Cd₄HgO₅ (C2/m) by SevenNet-0 (machine-learned potential) => shear modulus (Hill average) 33.51 GPa, Young's modulus (Hill average) 92.57 GPa, Poisson's ratio (Hill average) 0.381, longitudinal speed of sound in a polycrystal 4.481 km/s, transverse speed of sound in a polycrystal 1.963 km/s, elastic Debye temperature 274.2 K